amorphous Si oxynitride with 75% N was studied in r2SCAN+rVV10 (remark: a learned potential made the glass), where its harmonic phonon specific heat at 500 K equals 0.957 kJ/(kg K) and its harmonic phonon specific heat at 600 K equals 1.03 kJ/(kg K).